formula	symmetry	system	functional	result	expt.
Cl14Pd5	C2/m	-	r2SCAN+rVV10	formation energy from the elements -0.6 eV/atom	-
PtRuSb2Zr2	Pmc21	-	r2SCAN	net magnetic moment μ 0.0 Bohr magnetons per atom	-
F2Ni	R-3m	-	r2SCAN+rVV10	formation energy from the elements -2.2 eV/atom	F2Ni (rutile, P42/mnm): formation enthalpy = -159.5 kcal/mol
AlBiO5Si	P-1	-	PBE	V/N 12 Å³/atom	-
Br5CsLa2	I4/mcm	-	HSE06	computed VBM–CBM gap 0.8 eV	-
Ag2Cs2F9	C2/m	-	r2SCAN	V/N 20 Å³/atom	-
CuKMoS4	I-4	-	HSE06	computed VBM–CBM gap 1.9 eV	-
BaFFeO2	Imma	-	r2SCAN	computed smallest direct gap 1.90 eV	-
Al2Mg2SbSe5	R-3m	-	r2SCAN+rVV10	formation energy from the elements -1.1 eV/atom	-
BaCdS2	Pnma	gap: G0W0, wavelength: 589, thickness: 500	G0W0 from r2SCAN	computed G0W0 band gap to which the spectrum is shifted 3.02 eV	-
Cs2NiAs2	I4/mmm	-	r2SCAN	calculated density 4.20 g/cm³; energy relative to competing phases 175 meV per atom; E_coh 2.72 eV/atom; density of states at the Fermi level 0.08 per eV per atom	-
Fe4Na3O8	P-4	-	r2SCAN	formation energy from the elements -1.7 eV/atom	-
BrNY	C2/m	-	r2SCAN+rVV10	calculated density 4.76 g/cm³; E_coh 5.32 eV/atom	-
LiFe3O6	R3	-	r2SCAN	formation energy from the elements -1.6 eV/atom	-
CuGeTi	Pnma	-	r2SCAN+rVV10	formation energy from the elements -0.5 eV/atom	-
SrCa2MnN3	P21/m	-	r2SCAN	net magnetic moment μ 0.3 Bohr magnetons per atom	-
CClKO3Tl2	P63/mmc	-	r2SCAN+rVV10	formation energy from the elements -1.5 eV/atom	-
BiLi2Na	Fm-3m	-	HSE06	V/N 21 Å³/atom	-
FLuO2Pb	Pnma	-	r2SCAN+rVV10	V/N 16 Å³/atom	-
InIrSn3	P3121	-	PBE	net magnetic moment μ 0.0 Bohr magnetons per atom	-
Cs2Cr2O5	I213	-	a learned potential, which relaxed it where DFT didn't	MLIP-relaxed volume 19.53 Å³/atom; ML-potential formation energy at its own relaxed geometry -1.928 eV/atom; energy above hull (E_hull) from relaxation with only a machine learning interatomic potential 202 meV per atom	-
CaO2	Pa-3	-	r2SCAN, harmonic	lowest Γ-point optical phonon frequency (r2SCAN, negative if imaginary) 121 cm-1; highest Γ-point phonon frequency without LO-TO splitting (r2SCAN) 893 cm-1; lowest r2SCAN vibrational frequency among modes that double the unit cell (negative for an imaginary mode) -61 cm-1; r²SCAN minimum phonon frequency (negative if imaginary, otherwise set to 0) -61 cm-1; ω_max (r2SCAN) 893 cm-1	-
Cl3CoTl	P63/mmc	-	r2SCAN+rVV10	computed smallest direct gap 0.63 eV	-
Ti2TaMnOs4	I4/mmm	-	r2SCAN	bulk modulus B0 270 GPa	-